Hf2TiS6 (P-3m1), -2% biaxial strain in the (0001) plane / DD-RSH-CAM / calculated smallest direct gap: 1.616 eV
Ga₂B₂P₃Sb (R3m) / WC / calculated smallest direct gap: 0.552 eV
2H-CuAlO₂ / HSE06 / calculated smallest direct gap: 3.963 eV
Al5PAs4 (I-4m2) / evGW0@PBEsol / calculated smallest direct gap: 2.060 eV
Ca3Sn2PbTe6 (C2/m), -0.5% biaxial strain in the (001) plane / HSE06 / calculated smallest direct gap: 0.728 eV / elastic strain energy: 0.450 meV/atom / average in-plane stress (tensile positive): -0.443 GPa
K₂Tl₃InCl₆ (potassium thallium indium chloride) (C2), same cell size and shape as K₂Tl₃InBr₆ / LDA / calculated smallest direct gap: 2.798 eV
HfTi₃Ge₂C₆ (P3m1), same cell size and shape as HfTi₃Si₂C₆ / PBEsol / calculated smallest direct gap: 0.870 eV
Cd3ZnS2Te2 (P3m1) / HSE06 / calculated smallest direct gap: 0.959 eV